| Formula | Space group | Functional | Remark | Heat of formation [eV/atom] |
|---|---|---|---|---|
| MgB2C2 | Pnnm | LDA | - | -0.1 |
| MgAgGaSe2S | P1 | r²SCAN+D3(BJ) | - | -0.9 |
| Ca2AlGaTa2O10 | C2 | r²SCAN+D3(BJ) | doubtful: it includes the strain energy of another functional's geometry | -3.1 |
| K2PtC2 | P-3m1 | rSCAN | - | -0.2 |